Computed values

Ru(acac)3 adsorbed on Ru(0001) precovered with 5.7 CO per nm², 1.59 nm² cell, acac: acetylacetonate by rev-vdW-DF2 => shortest bond from adsorbate H to surface Ru 1.95 Å, shortest bond from adsorbate O to surface Ru 2.09 Å, shortest bond from adsorbate C to surface Ru 2.19 Å, longest C-C bond length within the adsorbate 1.51 Å, longest Ru-O bond length within the adsorbate 2.07 Å, longest C-O bond length within the adsorbate 1.42 Å